Calculated properties

tetragonal NaLi$_2$CrO$_4$ in I$\bar{4}$2m, tetragonal, neutral point defect $\mathrm{Li_{Cr}}$, supercell of 32 atoms by r2SCAN+rVV10 (remark: doubtful: the moment doesn't fit the electron count, so bands are partly filled on this k-mesh) => net spin magnetisation per cell 2.493 μB, largest local spin magnetic moment μ$_{spin}$ 0.625 μB
orthorhombic Hf$_2$Zn$_3$ (001) in Cmcm, orthorhombic, slab thickness = 8.4 Å by HSE => calculated electronic band gap 0.00 eV